Calculated properties

SOGGA11 run on MgGa2SnO6 [P-3m1] finished: hole mass (harmonic mean over directions) = 1.454 m_e